Simulation summary

r²SCAN gives the Ga2CrV3N2(10-12) surface (P3m1) a surface energy σ of 1.79 J/m2.
r²SCAN gives the Sn2LiNa(0001) surface (R-3m) a surface energy σ of 0.29 J/m2.
r2SCAN+rVV10 gives the CoCs2Br4(0 1 0) surface (Pnma) a surface energy σ of 0.20 J/m2.
r²SCAN gives the TaTi2C3(1 0 2) surface (Pnma) a surface energy σ of 2.00 J/m2.
r2SCAN+rVV10 predicts that the SnHgBaTe4(0 1 0) surface (Ama2) (remark: perhaps lowered by a distortion) has a surface energy σ of 0.41 J/m2.
r²SCAN gives the Co4H(1 0 0) surface (Pm-3m) a surface energy σ of 2.01 J/m2.
r²SCAN predicts that the Th3NiN2(1 3 1) surface (Cmcm) (no spin) has a surface energy σ of 1.29 J/m2.
r2SCAN+rVV10 gives the Mg2SrSe4(1 0 5) surface (Immm) a surface energy σ of 0.54 J/m2.